First-principles data

We ran r2SCAN meta-GGA on RuCo2ZrB (#123) and found that its imaginary part of the dielectric constant due to interband transitions at 0.5 eV is 26, its imaginary part of the dielectric constant due to interband transitions at 0.75 eV is 22, its imaginary part of the dielectric constant due to interband transitions at 1 eV is 23, its imaginary part of the dielectric constant due to interband transitions at 1.25 eV is 20, its imaginary part of the dielectric constant due to interband transitions at 1.5 eV is 21 and its imaginary part of the dielectric constant due to interband transitions at 2 eV is 24.

We ran r2SCAN meta-GGA on AlW3V8 (#160) and found that its worst-axis ρ_0λ is 15.8 ×10⁻¹⁶ Ω m².

We ran r2SCAN meta-GGA on PtY6Se2S3 (#12) and found that its E_f is -2.0 eV per atom.

We ran r2SCAN+rVV10 on Cs6PbBr8 (R-3) and found that its E(VB) − E(VB−1) is 0.26 eV.

When ZnAuCuMn (#216) is calculated with r2SCAN meta-GGA, the magnetic moment at the Mn site is 4.00 μB, the magnetic moment at the Au site is 0.04 μB and the magnetic moment at the Zn site is -0.04 μB.

We ran r2SCAN meta-GGA on Ag2ThF6 (Immm) and found that its formation energy relative to the convex hull is 37 meV/atom, its cohesive energy (E_coh) is 4.84 eV per atom, its mass density is 6.60 g cm⁻³ and its spin-orbit-corrected formation energy per atom is -2.959 eV per atom.

We ran r2SCAN+U on ThCr2CsO8 (#2) and found that its n-type DOS effective mass is 2.7 m0, its N_c at 300 K is 1.1e+20 per cm³, its energy distance to the next-lowest conduction band with the same spin orientation is 0.02 eV, its hole mass is 37 m0, its valence band DOS mass is 9.9 m0 and its VB effective density of states at 300 K is 7.9e+20 per cm³.

We ran GW (G0W0@r2SCAN) on Cs3VO8C (#8) and found that its computed electronic band gap is 5.5 eV.

We ran r2SCAN+rVV10 on RuAu2F8 (#2) and found that its total magnetic moment per atom is 0.0 μB/atom.

When MnHf (#227) is calculated with r2SCAN meta-GGA, the shear modulus G is 75.1 GPa, the Young modulus is 180 GPa, the Poisson's ratio σ is 0.20, the mass density is 11 g cm⁻³, the K is 99.3 GPa and the universal anisotropy index A^U is 0.03.

When SnCoY4 (#15) is calculated with r2SCAN meta-GGA, the Fermi-level DOS including spin-orbit effects is 0.62 per eV per atom.

When ZnPd9Mg2 (#123) is calculated with r2SCAN meta-GGA, the R(450 nm) is 62 %, the R(550 nm) is 59 %, the R(633 nm) is 59 % and the R(650 nm) is 60 %.

When Bi4Ba10O3 (#139) is calculated with r2SCAN+rVV10, the lightness (L*) is 63, the a* (CIELAB colour) is -3, the yellowness (b*) is -4 and the colour coordinate C* (CIELAB) is 5.

We ran r2SCAN+rVV10 on La6TeSe2S3 (#12) and found that its average La Bader charge is 1.53 e, its average Te Bader charge is -1.38 e, its average Se Bader charge is -1.46 e and its average S Bader charge is -1.63 e.

We ran r2SCAN meta-GGA on Nb4TaC5 (#71) and found that its plasma frequency ω_p is 7.30 eV, its rms band velocity at the Fermi level is 8.18 ×10⁵ m/s, its figure of merit ρ_0λ is 7.74 ×10⁻¹⁶ Ω m², its ω_p,min is 7.08 eV, its Drude plasma energy (maximum over directions) is 7.62 eV and its resistivity–mean free path product along the best axis is 7.05 ×10⁻¹⁶ Ω m².

We ran r2SCAN+rVV10 on Rb3ZnBr5 (Pnma) and found that its average Rb Bader charge is 0.85 e, its average Zn Bader charge is 1.00 e and its average Br Bader charge is -0.71 e.